formula	space group	system	method	remark	result
γ-TiAl	-	-	PBEsol+DMFT	-	max. long-lived d moment (PM state) 0.296 μ_B; largest instantaneous d-shell magnetic moment 1.660 μ_B; mass enhancement factor 1.304
V4InC2As	P-6m2	-	PBEsol+DMFT	-	max. long-lived d moment (PM state) 0.190 μ_B; largest instantaneous d-shell magnetic moment 1.814 μ_B; mass enhancement factor 1.226
Lu2ZrRh	P4/mmm	-	PBEsol+DMFT	-	max. long-lived d moment (PM state) 0.073 μ_B; largest instantaneous d-shell magnetic moment 1.185 μ_B; mass enhancement factor 1.023
ZrRuC	P-62m	-	PBEsol+DMFT	-	max. long-lived d moment (PM state) 0.121 μ_B; largest instantaneous d-shell magnetic moment 1.515 μ_B; mass enhancement factor 1.099
RuPtAl2	Pmmm	-	PBEsol+DMFT	-	max. long-lived d moment (PM state) 0.024 μ_B; largest instantaneous d-shell magnetic moment 1.345 μ_B; mass enhancement factor 1.033
Fe5Al4Si	P4/mmm	ε_biax = -1.5% in the (110) plane	PBEsol+DMFT	-	max. long-lived d moment (PM state) 0.524 μ_B; largest instantaneous d-shell magnetic moment 1.691 μ_B; mass enhancement factor 1.575
HfZrCoNi	Amm2	-	PBEsol+DMFT	-	max. long-lived d moment (PM state) 0.112 μ_B; largest instantaneous d-shell magnetic moment 1.429 μ_B; mass enhancement factor 1.120
1T-PdSe2	P-3m1	-	PBEsol+DMFT	-	max. long-lived d moment (PM state) 0.018 μ_B; largest instantaneous d-shell magnetic moment 0.954 μ_B; mass enhancement factor 1.033
Ta2Ru3	I4/mmm	-	PBEsol+DMFT	-	max. long-lived d moment (PM state) 0.162 μ_B; largest instantaneous d-shell magnetic moment 1.514 μ_B; mass enhancement factor 1.174
MnCu	P4/mmm	-	PBEsol+DMFT	-	max. long-lived d moment (PM state) 3.545 μ_B; largest instantaneous d-shell magnetic moment 3.687 μ_B
CrSnS2	R-3m	-	PBEsol+DMFT	not the ground state	max. long-lived d moment (PM state) 2.975 μ_B; largest instantaneous d-shell magnetic moment 3.222 μ_B
TiPtAl5	P4/mmm	-	PBEsol+DMFT	-	max. long-lived d moment (PM state) 0.240 μ_B; largest instantaneous d-shell magnetic moment 1.671 μ_B; mass enhancement factor 1.128